Calculated properties

CuBSeS [I2$_1$2$_1$2$_1$, No. 24] / DFT-r2SCAN / heat of formation -0.31 eV per atom
LiBa2ScO4 [P4/mmm] / DFT-r2SCAN / heat of formation -2.93 eV per atom
Ti$_4$ZnGe$_7$ (titanium zinc germanide) [I-4m2, No. 119] / DFT-r2SCAN / heat of formation -0.41 eV per atom
CaV4O6 [Cmcm] / DFT-r2SCAN / heat of formation -2.65 eV per atom
Ba$_3$WN$_4$ (barium tungsten nitride) [Pbca, No. 61] / r2SCAN+rVV10 / heat of formation -1.19 eV per atom
LiAu$_3$Ga$_3$ intermetallic [R-3, No. 148] / DFT-r2SCAN / heat of formation -0.34 eV per atom
ScTi$_3$N (scandium titanium nitride) [Pmn2$_1$, No. 31] / DFT-r2SCAN / heat of formation -0.79 eV per atom
NaLi2LaBi2 [P-3m1] / r2SCAN+rVV10 / heat of formation -0.86 eV per atom
Tm$_2$AlSi$_2$ (thulium aluminum silicide) [Immm, No. 71] / DFT-r2SCAN / heat of formation -0.76 eV per atom
AuIn$_{16}$Nb$_{15}$O$_{48}$ (gold indium niobium oxide) [P1, No. 1] / r2SCAN+rVV10 / heat of formation -2.24 eV per atom
Ta$_2$Nb$_2$Ru intermetallic [I4/mmm, No. 139] / DFT-r2SCAN / heat of formation -0.25 eV per atom
AgHf23N12 [Pmm2] / DFT-PBEsol / heat of formation -1.24 eV per atom
InNb$_2$S$_4$ (indium niobium sulfide) [Imm2, No. 44] / r2SCAN+rVV10 / heat of formation -1.14 eV per atom
double perovskite Y$_2$CoMnO$_6$ / DFT-r2SCAN / heat of formation -2.86 eV per atom
CdSnTeO$_6$ [P312, No. 149] / DFT-HSE06 / heat of formation -1.26 eV per atom
BaCa2RuO5 [Immm] / DFT-r2SCAN / heat of formation -2.55 eV per atom